| compound | symmetry | system | method | remark | RPBE adsorption energy difference E_ads(H) − E_ads(O) [eV] |
|---|---|---|---|---|---|
| Ni2GeAs | P-6m2 | slab: large | RPBE | −0.66 eV on another face | -0.97 |